formula	space group	functional	result
monoclinic K2CrF8	C2/m, monoclinic	r²SCAN	K 3p PDOS per atom integrated over occupied states 6.0; band center ε_3p − E_VBM of occupied K states -9.79 eV; Cr 3d PDOS per atom integrated over occupied states 3.6; band center ε_3d − E_VBM of occupied Cr states -4.58 eV; F 2p PDOS per atom integrated over occupied states 5.5; band center ε_2p − E_VBM of occupied F states -2.66 eV
monoclinic Rb6I2Cl3	C2/m, monoclinic	r2SCAN+rVV10	Rb 4p PDOS per atom integrated over occupied states 6.0; band center ε_4p − E_VBM of occupied Rb states -13.18 eV; I 5p PDOS per atom integrated over occupied states 5.7; band center ε_5p − E_VBM of occupied I states -4.24 eV; Cl 3p PDOS per atom integrated over occupied states 5.8; band center ε_3p − E_VBM of occupied Cl states -5.21 eV
CoNiPd6	P4/mmm	r²SCAN	Co 3d PDOS per atom integrated over occupied states 7.5; occupied Co 3d band centre relative to E_F -2.70 eV; Ni 3d PDOS per atom integrated over occupied states 8.7; occupied Ni 3d band centre relative to E_F -1.94 eV; Pd 4d PDOS per atom integrated over occupied states 9.3; occupied Pd 4d band centre relative to E_F -2.89 eV
LaCeAg2Sb4	P4mm	r2SCAN+rVV10	Sb 5p PDOS per atom integrated over occupied states 3.5; occupied Sb 5p band centre relative to E_F -2.49 eV
orthorhombic Ce3HfO7	Cmcm, orthorhombic	r2SCAN+U	Ce 4f PDOS per atom integrated over occupied states 1.0
Cs6AlS4	P63mc	r2SCAN+rVV10	Cs 5p PDOS per atom integrated over occupied states 5.9; band center ε_5p − E_VBM of occupied Cs states -10.70 eV; Al 3p PDOS per atom integrated over occupied states 1.7; S 3p PDOS per atom integrated over occupied states 5.2; band center ε_3p − E_VBM of occupied S states -3.41 eV
monoclinic Na2CePuSe4	P2/m, monoclinic	r2SCAN+rVV10	Se 4p PDOS per atom integrated over occupied states 4.7; band center ε_4p − E_VBM of occupied Se states -2.86 eV
LaCu2PuO2Se2	P4mm	r²SCAN	Pu 6d PDOS per atom integrated over occupied states 1.3; band center ε_6d − E_VBM of occupied Pu states -4.88 eV; Pu 5f PDOS per atom integrated over occupied states 5.3; band center ε_5f − E_VBM of occupied Pu states -1.05 eV; O 2p PDOS per atom integrated over occupied states 4.7; band center ε_2p − E_VBM of occupied O states -4.66 eV
CeMoF6	P312	r2SCAN+U	Ce 5d PDOS per atom integrated over occupied states 0.9; band center ε_5d − E_VBM of occupied Ce states -6.20 eV; Ce 4f PDOS per atom integrated over occupied states 1.2; band center ε_4f − E_VBM of occupied Ce states -0.31 eV; Mo 4d PDOS per atom integrated over occupied states 3.8; band center ε_4d − E_VBM of occupied Mo states -3.68 eV
monoclinic Ba2IrGe	Cm, monoclinic	r2SCAN+rVV10	Ge 4p PDOS per atom integrated over occupied states 3.3; occupied Ge 4p band centre relative to E_F -2.92 eV
tetragonal Li2MgPaS4	I-4m2, tetragonal	r²SCAN	Pa 6d PDOS per atom integrated over occupied states 2.5; Pa 5f PDOS per atom integrated over occupied states 1.9; band center ε_5f − E_VBM of occupied Pa states -1.39 eV; S 3p PDOS per atom integrated over occupied states 4.9; band center ε_3p − E_VBM of occupied S states -3.72 eV
tetragonal BaIrSi	P4/nmm, tetragonal	r2SCAN+rVV10	Ba 5p PDOS per atom integrated over occupied states 6.0; occupied Ba 5p band centre relative to E_F -14.08 eV; Ir 5d PDOS per atom integrated over occupied states 8.2; occupied Ir 5d band centre relative to E_F -3.49 eV; Si 3p PDOS per atom integrated over occupied states 3.2; occupied Si 3p band centre relative to E_F -3.52 eV
cubic Sr2YbReO6	Fm-3m, cubic	r²SCAN	O 2p PDOS per atom integrated over occupied states 5.0; occupied O 2p band centre relative to E_F -4.84 eV
monoclinic Cu3AsO6	C2/c, monoclinic	r²SCAN	O 2p PDOS per atom integrated over occupied states 5.0; band center ε_2p − E_VBM of occupied O states -3.90 eV
tetragonal Rb2MgCrF6	I4/mmm, tetragonal	r2SCAN+U	Rb 4p PDOS per atom integrated over occupied states 6.0; band center ε_4p − E_VBM of occupied Rb states -10.72 eV; Cr 3d PDOS per atom integrated over occupied states 4.3; band center ε_3d − E_VBM of occupied Cr states -1.61 eV; F 2p PDOS per atom integrated over occupied states 5.8; band center ε_2p − E_VBM of occupied F states -5.40 eV